DFT results

[EAM (force field)] Ta6Al7 [R-3m]: lowest optical phonon at the zone centre (negative if imaginary) = 52.60 cm⁻¹
[r2SCAN] cubic IrRh₇ [Fm3̄m]: volume = 13.8 Å³ per atom